[HSE06] rutile tin(IV) oxide in P4₂/mnm, Cuᵢ diffusion, charge state +2, unpaired electrons: 1: migration energy (Em) parallel to [0 0 1] = 0.29 eV
[DD-RSH-CAM] chalcopyrite BeSiAs₂, phosphorus substituting for silicon: (+1/0) thermodynamic transition level above the valence band edge = 1.37 eV, donor ionization energy (+1/0) = 0.31 eV
[r2SCAN+rVV10 with HSE06 band edges] CuAu-I In₀.₅Al₀.₅As, arsenic vacancy defect, optimal growth conditions for forming the defect (remark: further charges may be stable): ΔHf (EF = E_VBM + Eg/2) = 2.37 eV
[r2SCAN] corundum aluminum(III) oxide, Zrᵢ diffusion, charge state +2 (remark: this method missed its lab check): energy barrier to migration along [0 0 1] = 2.94 eV
[r2SCAN+rVV10] AsO₂ (arsenic dioxide) in Pnma, (001)-oriented surface, outermost layer 2 O (out of AsO₂), subsurface As, As (out of AsO₂), 2 O, 2 O, AsO₂, As, As and AsO₂: surface energy γ = 0.60 J/m2
[r2SCAN] Sr5Zr3F22 in P21212, (011) surface, ending in F over 2 F, F and F: position of filled surface states above the valence band edge = 0.27 eV, direction-averaged surface stress (tensile positive) = 1.3 N/m
[r2SCAN] β-trisilicon tetranitride, Mgᵢ diffusion, charge state +2 (remark: this method missed its lab check): energy barrier to migration along [0 0 1] = 0.10 eV
[r2SCAN] Ba₃WO₆ (tribarium tungstate) in R-3, (01-12)-oriented surface, outermost layer Ba, subsurface BaO₂: Δz of surface Ba (positive away from the slab center) = -0.56 Å
[r2SCAN with HSE06 band edges] pyrochlore scandium pyrosilicate in Fd-3m, chlorine substituting for oxygen, 48f lattice site located at 0.43, 0.12, 0.12 (remark: further charges may be stable): ZPL position for hole capture by a center of charge 0 = 4.88 eV, Franck–Condon relaxation energy on hole trapping by the 0 charge state = 0.76 eV, mean phonon energy ħω for hole capture at q = 0 = 77 meV, lower bound on the HR factor for hole capture at charge 0 = 9.9, classical energy barrier for hole capture by multiphonon emission at charge 0 = 5.58 eV, luminescence band maximum for radiative capture of a hole by the defect with charge 0 = 4.12 eV
[HSE06] C5H10N7NaO2 in P-1, (101) surface, ending in H2O over N, from the bulk band edges: ionization energy = 7.66 eV
[r2SCAN with HSE06 band edges] 8H-zinc monosulfide in P6₃mc, copper substituting for zinc, Wyckoff position 2b at (1/3, 2/3, 0.12), growth conditions that minimize the defect formation energy: ΔHf (EF = E_VBM + Eg/2) = 0.05 eV
[PBE0] AlN (aluminium nitride), gallium substituting for aluminum complexed with boron substituting for aluminum: association energy for B_Al• + Ga_Al× -> (B_Al-Ga_Al)• (energy released on pairing) = 0.06 eV, association energy for B_Al× + Ga_Al× -> (B_Al-Ga_Al)× (energy released on pairing) = 0.07 eV
[DD-RSH-CAM] AsS₂ in P2₁, selenium substituting for sulfur, crystallographic site 2a located at 0.4, 0.82, 0.25: (0/-2) thermodynamic transition level above the valence band edge = 2.05 eV, (0/-2) thermodynamic transition level below the conduction band edge = 0.23 eV
[r2SCAN] TiNiBe₄ in F-43m: cell volume per atom = 9.6 Å³/atom
[r2SCAN] Ga1.792Al0.208O3 in C2/m, random alloy: mixing energy = 1.5 meV per atom, enthalpic interaction parameter = 0.040 eV per shared site, theoretical density = 5.71 g/cc, (V − V_Vegard)/V_Vegard = 0.0 %
[r2SCAN] (001)-oriented LaCu₂O₄ surface in I4₁/a, outermost layer a half-occupied layer of Cu, subsurface 2 O: surface energy γ = 1.24 J/m2